Simulation summary

When RbNi3O6 [P63/mcm] is calculated with r2SCAN+rVV10, the calculated band gap is 0.35 eV. When monoclinic Li$_{5}$PO [C2/m, monoclinic] is calculated with HSE, the calculated band gap is 2.27 eV. When cubic CsFeO$_{2}$ [Fd$\bar{3}$m, cubic] is calculated with HSE, the calculated band gap is 4.99 eV. We ran HSE on calcite calcium carbonate and found that its calculated band gap is 7.13 eV.